First-principles data

With r2SCAN, we obtain for Ba₂HFI₂ (P4̄m2) (uniaxial ε_[110] = +1.6%, ε⊥ = 0) a lowest ω$_{opt}$(Γ) (< 0 if imaginary) of 62.02 cm⁻¹, an average high-frequency dielectric constant of 3.784 and a direction-averaged n(0) of 1.945.

Calculations on LaYSn$_2$ (Amm2) with LAK yield a density of states within about 0.2 eV of the Fermi energy of 0.602 states/eV per atom and a Fermi velocity averaged over the Fermi surface of 4.164 10⁵ m/s.

With B1WC, we obtain for AgAlSnS$_4$ (I$\bar{4}$) a theoretical smallest direct gap of 2.796 eV.

Calculations on MgNbPt$_2$ (P4/mmm) with PBEsol yield a polycrystalline shear modulus in the Voigt-Reuss-Hill approximation of 96.40 GPa, a Young's modulus (Voigt–Reuss–Hill average) of 244.9 GPa, a second-order elastic constant C$_{11}$ of 340.4 GPa, a second-order elastic constant C$_{12}$ of 75.02 GPa, a second-order elastic constant C$_{13}$ of 131.6 GPa and a second-order elastic constant C$_{33}$ of 246.2 GPa.

Calculations on Zn$_2$Sn$_2$AsBi$_2$Sb (P1) with PBEsol yield a theoretical energy gap of 0.00 eV.

Calculations on CuSc2O (R3m) (+3% biaxial strain in the (0001) plane) with r²SCAN-L yield a density of states within about 0.2 eV of the Fermi energy of 0.702 states/eV per atom, a Fermi velocity averaged over the Fermi surface of 2.260 10⁵ m/s, a total energy per atom referenced to zero strain of 13.62 meV per atom and a half-trace of the in-plane stress tensor (compression negative) of 5.135 GPa.

With r2SCAN, we obtain for Ti$_5$NbCN$_5$ (P3m1) a density of states within about 0.4 eV of the Fermi energy of 0.384 states/eV per atom.

Calculations on Hf$_2$TiGeO$_8$ (Cmm2) with r2SCAN yield a heat of formation of -3.11 eV/atom.

Calculations on Lu$_4$SnN$_2$S (P$\bar{6}$m2) (fixed Sc$_4$SnN$_2$S cell) with r2SCAN yield a mean nearest-neighbour distance of 2.413 Å and an avg. NN distance at the Lu site (3 neighbors) of 2.286 Å.

Calculations on Na$_2$La$_2$Se$_3$S (Cm) with mBEEF yield a formation energy referenced to the R$\bar{3}$m phases of NaLaSe$_2$ and NaLaS$_2$ of 3.510 meV per atom.

With optB86b-vdW, we obtain for VFeSb (P63/mmc) (+3% uniaxial strain along [1-100]) a density of states within about 0.2 eV of the Fermi energy of 1.412 states/eV per atom.

With PET-OMAD-S (machine-learned potential), we obtain for C$_3$Si$_5$Ge$_8$ (R3m) a lowest ω$_{opt}$(Γ) (< 0 if imaginary) of 40.71 cm⁻¹.